DFT results

crystal  case  functional  remark  minimum segregation energy over all sites, relative to a substitutional site in bulk Au (negative if bound) [eV]
Tl solute at the Σ5(310)[001] STGB in fcc Au  area per solute atom of 0.54 nm²  DFT (r2SCAN)  this method missed its lab check  -0.76